Calculated properties

We ran r²SCAN on Pb3Cd2O8 [P63mc] and found that its bulk modulus B is 104 GPa. When Cu2MnTi2O8 [Pmn21] is calculated with r2SCAN+U, the formation energy is -2.13 eV/atom. We ran r²SCAN on Ca4ZnGa3 [Pmm2] and found that its volume is 25.8 Å^3/atom. When LiCu2O3 [I-4m2] is calculated with r²SCAN, the crystallographic density D_x is 4.97 g/cm³, the energy relative to competing phases is 67 meV atom⁻¹, the cohesive energy per atom is 4.03 eV/atom and the Fermi-level density of states is 0.36 per eV per atom.